Simulation summary

Crystal & Symmetry & System & Method & Remark & Mean in-plane stress, positive in tension [GPa] \\
\hline
CuAu-ordered Ga₀.₅Al₀.₅N & - & (001) biaxial strain, ε = -0.5% & PBEsol & doubtful & -1.482 \\
LaAlGe & I41md & +3.6% biaxial strain in the (001) plane & r2SCAN & - & 3.739 \\